When strontium subnitride (Sr$_2$N) (R-3m) (fixed Ca$_2$N cell) is calculated with PBE+D3(BJ), the avg. NN distance r$_{NN}$ is 2.484 Å and the average Sr-site bond length (3 nearest neighbors) is 2.484 Å.